compound, space group, system, theory, remark, result
B1 magnesium monoxide, -, "B atom occupying an O lattice site (BO), relaxed off-site B, interstitial–vacancy-like configuration, defect charge +3", DFT-PBEsol, -, distance from B to O (the 3 nearest O among the neighbors of B and of its starting site) 1.51 Å; stretching force constant between B and O (the 3 nearest O among the neighbors of B and of its starting site) 8.9 eV/Å²; distance from B to Mg (the 4 nearest Mg among the neighbors of B and of its starting site) 2.14 Å; stretching force constant between B and Mg (the 4 nearest Mg among the neighbors of B and of its starting site) 8.4 eV/Å²; distance from B to Mg (the 5th to 7th nearest Mg among the neighbors of B and of its starting site) 3.60 Å; stretching force constant between B and Mg (the 5th to 7th nearest Mg among the neighbors of B and of its starting site) 0.8 eV/Å²
beta-gallium sesquioxide, C2/m, "B atom occupying a Ga lattice site (BGa), neutral defect, B off-center at the tetrahedral Ga site", DFT-r2SCAN, -, distance from B to O (the nearest O among the neighbors of B and of its starting site) 1.39 Å; stretching force constant between B and O (the nearest O among the neighbors of B and of its starting site) 20.7 eV/Å²; distance from B to O (the 2nd to 3rd nearest O among the neighbors of B and of its starting site) 1.42 Å; stretching force constant between B and O (the 2nd to 3rd nearest O among the neighbors of B and of its starting site) 16.5 eV/Å²; distance from B to O (the 4th nearest O among the neighbors of B and of its starting site) 2.53 Å; stretching force constant between B and O (the 4th nearest O among the neighbors of B and of its starting site) -2.8 eV/Å²
IGZO, R3m, "B atom occupying a Ga lattice site (BGa), ordered model, charge q = 0", DFT-HSE06, its small supercell probably lowers the symmetry, distance from B to O (the 5th nearest O) 3.26 Å; stretching force constant between B and O (the 5th nearest O) -0.8 eV/Å²